Simulation summary

Compound & Space group & Case & Theory & Volume [Å3/atom] \\
\hline
orthorhombic Mg$_{7}$ZnO$_{8}$ & Cmmm & uniaxial strain ∥ [100]: -1.5% & DFT (LDA) & 9.0 \\